{"compound": "Hf2TiRu3Fe3Ge3", "space_group": "Imm2, No. 44", "method": "HSE06 hybrid DFT", "calculated E_g (direct) [eV]": 1.362}
{"compound": "HfVSn", "space_group": "I4/mmm, No. 139", "method": "DFT (PBEsol)", "density of states within about 0.2 eV of the Fermi energy [states/eV per atom]": 0.606, "isotropic shear modulus μ (Hill approximation) [GPa]": 45.51, "VRH-averaged elastic modulus E [GPa]": 123.0, "elastic tensor component C11 [GPa]": 148.2, "elastic tensor component C12 [GPa]": 127.1, "elastic tensor component C13 [GPa]": 124.0}
{"compound": "CaSiAs2", "space_group": "I-42d, No. 122", "method": "DFT-LDA", "calculated E_gap [eV]": 0.66}
{"compound": "Rb2CuAgZn2Se4", "space_group": "C2/m, No. 12", "method": "HSE06 hybrid DFT", "atomic volume [Å^3/atom]": 27.8}
{"compound": "K2ZrWO6", "space_group": "Fm-3m", "method": "DFT-LDA", "remark": "doubtful", "electron effective mass m* [m_e]": 0.43}
{"compound": "ZrAl2Ge", "space_group": "I4/mmm, No. 139", "method": "DFT (PBEsol)", "Debye temperature Θ_D from the average sound velocity [K]": 477.7}
{"compound": "K2NaIrH6", "space_group": "Fm-3m, No. 225", "system": "ε_biax = -0.8% in the (110) plane", "method": "r2SCAN meta-GGA", "strain energy [meV/atom]": 0.388, "average in-plane stress (tensile positive) [GPa]": -0.612}
{"compound": "zinc-blende HgSe", "space_group": "F-43m", "system": "+1% biaxial strain in the (110) plane", "method": "BEEF-vdW", "minimum optical phonon frequency ω_min at the Γ point (imaginary modes negative) [1/cm]": 100.2}
{"compound": "Ta3In", "space_group": "P4/mmm, No. 123", "method": "DFT-LDA", "atomic volume [Å^3/atom]": 17.9}
{"compound": "InGa2Sb3", "space_group": "C222, No. 21", "method": "DFT (PBEsol)", "Debye temperature Θ_D from the average sound velocity [K]": 229.3}
{"compound": "antimony selenobromide", "space_group": "Cmc21, No. 36", "method": "r2SCAN+D3(BJ)", "atomic volume [Å^3/atom]": 29.9}
{"compound": "Cu2GeCl6", "space_group": "R-3, No. 148", "system": "at the lattice parameters of Cu2SnCl6", "method": "HSE06+D3", "minimum optical phonon frequency ω_min at the Γ point (imaginary modes negative) [1/cm]": 59.20}
{"compound": "ordered Cd0.75Zn0.25Se0.25Te0.75", "space_group": "R3m, No. 160", "method": "r2SCAN meta-GGA", "electron effective mass m* [m_e]": 0.10}
{"compound": "In3Al3P2As4", "space_group": "P3m1, No. 156", "method": "MACE-MPA-0 (machine-learned potential)", "isotropic shear modulus μ (Hill approximation) [GPa]": 27.71, "VRH-averaged elastic modulus E [GPa]": 73.20, "elastic tensor component C11 [GPa]": 113.5, "elastic tensor component C12 [GPa]": 49.68, "elastic tensor component C13 [GPa]": 40.47, "elastic tensor component C33 [GPa]": 124.7}
{"compound": "ordered In0.75Al0.25Sb", "space_group": "I-42m, No. 121", "method": "DFT (PBEsol)", "isotropic shear modulus μ (Hill approximation) [GPa]": 22.40, "VRH-averaged elastic modulus E [GPa]": 57.63, "elastic tensor component C11 [GPa]": 65.16, "elastic tensor component C12 [GPa]": 34.86, "elastic tensor component C13 [GPa]": 34.90, "elastic tensor component C33 [GPa]": 65.09}
{"compound": "LaLi4Ag2", "space_group": "I4/mmm, No. 139", "system": "at the lattice parameters of LaPd4Ag2", "method": "DFT (PBEsol)", "density of states within about 0.2 eV of the Fermi energy [states/eV per atom]": 0.599}
{"compound": "Ag2B", "space_group": "P63/mmc, No. 194", "method": "PET-OMat-S (machine-learned potential)", "formation energy from the elements [eV atom⁻¹]": 0.73}
{"compound": "Ca2Ni3P4", "space_group": "P-4m2, No. 115", "method": "HSE06 hybrid DFT", "density of states within about 0.2 eV of the Fermi energy [states/eV per atom]": 0.326}
{"compound": "HfCu2Al", "space_group": "Fm-3m, No. 225", "system": "at the lattice parameters of TiCu2Al", "method": "r2SCAN meta-GGA", "density of states within about 0.2 eV of the Fermi energy [states/eV per atom]": 0.261, "mean Fermi velocity ⟨v_F⟩ [10⁵ m/s]": 8.473, "direction-averaged ω_p [eV]": 6.059, "ρ × λ (directional average) [10⁻¹⁶ Ω m²]": 11.22}
{"compound": "Ca2HgI4", "space_group": "R-3m, No. 166", "method": "r2SCAN+rVV10", "remark": "without LO-TO splitting", "ω_max(Γ) [1/cm]": 231}
{"compound": "CoGaGe", "space_group": "F-43m, No. 216", "method": "SevenNet-l3i5 (machine-learned potential)", "v_L (polycrystal) [km/s]": 4.329, "isotropic aggregate V_S [km/s]": 1.717, "Debye temperature Θ_D from the average sound velocity [K]": 234.0}
{"compound": "V2RhPt", "space_group": "P4/mmm", "method": "DFT-LDA", "calculated E_gap [eV]": 0.00}
{"compound": "TaZr2", "space_group": "Cmmm, No. 65", "system": "at the lattice parameters of TaNb2", "method": "HISS+SOC", "density of states within about 0.2 eV of the Fermi energy [states/eV per atom]": 1.275}
{"compound": "methane", "space_group": "I-43m, No. 217", "method": "vdW-DF-C09", "atomic volume [Å^3/atom]": 9.2}